When trigonal BaSc2S3 (P-3m1) is calculated with LDA, the electronic density of states near the Fermi level (within about 0.4 eV) is 0.438 states/eV per atom.
We ran r2SCAN+rVV10 on Ir substituting for In (site 2 of 2) in γ-InSe (R3m) (1 in 14) and found that its net magnetic moment of the simulation cell (spin only) is 2 μ_B and its maximum site-projected spin moment is 0.943 μ_B.
When the (110) surface of Ba2Pt3 (Cmce) (7.3 Å film) is calculated with AM05, the electronic density of states near the Fermi level (within about 0.2 eV) is 0.496 states/eV per atom.
We ran TPSS on Cd5SeS2Te2 (Cm) and found that its CBM effective mass is 0.08 m_e.
When a neutral magnesium-on-zinc antisite defect (MgZn) (site 1 of 2) in monoclinic MgCdZnO3 (P2/m) (24 atoms per supercell, pure elements as reference) is calculated with LDA (remark: doubtful: it includes the strain energy of another functional's geometry), the energy of formation is -2.96 eV.
When a neutral vacancy on the chromium sublattice (VCr) in tetragonal CrCo5As (P4/mmm) (28 atoms per supercell, pure elements as reference) is calculated with PET-OMat-S (machine-learned potential), the energy of formation is 2.94 eV.
We ran r²SCAN on cubic V4CoRu3 (Im-3m) (remark: doubtful: the cells may be in different spin or electronic states, so their differences needn't come from the stated change) and found that its mixing enthalpy with respect to Pm-3m VRu and Pm-3m VCo is -26.06 meV atom⁻¹.
We ran GGA-PBEsol on a selenium-for-oxygen substitution (SeO) (site 2 of 3) in monoclinic CsLi2H3O3 (P21/m) (1 in every 12 substituted) and found that its substitution energy is 2.59 eV.